Simulation summary

| crystal | case | functional | remark | molecular adsorption energy (negative if bound) [eV] |
|---|---|---|---|---|
| SiOCH model surface of methylated a-SiO2 (2.8 Si-CH3/nm², 1.4 OH/nm²) | butyl(dimethylamino)dimethylsilane adsorbed, 1.45 nm² cell | rev-vdW-DF2//r²SCAN+rVV10 | not checked against measurements; one patch of a glass that a learned potential made; the slab may have a lower form | -1.02 |